First-principles data

Crystal & Space group & System & Method & Result \\
\hline
tetragonal Pd₆AuAg & P4/mmm, no. 123 & keeping the Pd₆AuCu lattice & WC & calculated band gap 0.00 eV \\
rhombohedral KAg₂PCl₆ & R3, no. 146 & +2% isotropic strain within the (0001) plane & HSE06 hybrid DFT & mean electron effective mass 0.93 m_e \\
L12 ScIr3 & Pm-3m & - & rSCAN & calculated band gap 0.00 eV \\
BaMnOsO6 & P312 & - & r2SCAN-L & calculated band gap 0.00 eV \\
Fe2Co5Ni3 & P3m1 & - & PET-OMat-S (machine-learned potential) & elastic constant C44 54.83 GPa; Poisson's ratio (Hill average) 0.297; longitudinal speed of sound in a polycrystal 5.286 km/s; transverse speed of sound in a polycrystal 2.841 km/s; elastic Debye temperature 425.1 K \\
orthorhombic Li₂SrPH & Cmcm, no. 63 & - & HLE17 & calculated band gap 1.90 eV \\
monoclinic Si₂HCl₅ & P2₁/c, no. 14 & under an applied pressure of 0.5 GPa & r2SCAN+D3(BJ) & hole mass (harmonic mean over directions) 2.637 m_e \\
cubic AuPbAs & P2₁3, no. 198 & - & HSE06 hybrid DFT & formation energy 0.02 eV/atom \\
Ca5In4Al & P4/mmm & - & PET-OMAD-S (machine-learned potential) & shear modulus (Hill average) 18.55 GPa; Young's modulus (Hill average) 47.84 GPa; elastic constant C11 46.19 GPa; elastic constant C12 32.77 GPa; elastic constant C13 34.70 GPa; elastic constant C33 44.36 GPa \\
rhombohedral ZnIn₂GeO₆ & R3, no. 146 & - & HSE06 hybrid DFT & lattice constant a 5.273 Å; lattice constant c 14.00 Å; density 6.853 g/cm³; mean distance to the nearest neighbour 1.962 Å; shortest distance from In to its first shell of neighbours 2.111 Å; longest distance from In to its first shell of neighbours 2.245 Å \\
In₃GaTe₄ & - & 2D sheet, ε = +1.5% along the shortest lattice translation, zero transverse strain & DFT (PBEsol) & ionization energy 5.42 eV \\
monoclinic SiSSe & P2₁/c, no. 14 & +2% uniaxial deformation along [001], cell otherwise fixed & DFT-LDA & energy relative to the unstrained cell 1.483 meV/atom; uniaxial stress, positive in tension 1.277 GPa \\